DFT results

At the r²SCAN level, Zr5Ge3 (space group I4/mcm) shows a colour CIELAB (L*) of 74, a colour CIELAB (a*) of 0.00, a colour CIELAB (b*) of 3 and a colour CIELAB (C*) of 3.
At the r²SCAN level, Au2Mg (space group Cmcm, No. 63) shows a colour CIELAB (L*) of 93, a colour CIELAB (a*) of -4, a colour CIELAB (b*) of 16 and a colour CIELAB (C*) of 16.
According to r²SCAN, GeSmTi (space group I4/mmm, No. 139) has a colour CIELAB (L*) of 74, a colour CIELAB (a*) of 0.00, a colour CIELAB (b*) of 8 and a colour CIELAB (C*) of 8.
At the r²SCAN level, Ag2Au3Pt2 (space group C2/m, No. 12) shows a colour CIELAB (L*) of 82, a colour CIELAB (a*) of 0.00, a colour CIELAB (b*) of 4 and a colour CIELAB (C*) of 4.
According to r²SCAN, CrTiN2 (space group R-3m) has a colour CIELAB (L*) of 63, a colour CIELAB (a*) of 9, a colour CIELAB (b*) of -2 and a colour CIELAB (C*) of 9.
According to r²SCAN, Al2Au5Zn5 (space group R-3m, No. 166) has a colour CIELAB (L*) of 89, a colour CIELAB (a*) of 0.00, a colour CIELAB (b*) of 0.00 and a colour CIELAB (C*) of 0.00.
According to r²SCAN, AcO7Rb2Ta2 (space group I4/mmm, No. 139) has a colour CIELAB (L*) of 31, a colour CIELAB (a*) of -6, a colour CIELAB (b*) of -6 and a colour CIELAB (C*) of 8.
According to r²SCAN, Be13Pr (space group Fm-3c, No. 226) has a colour CIELAB (L*) of 73, a colour CIELAB (a*) of 0.00, a colour CIELAB (b*) of 3 and a colour CIELAB (C*) of 3.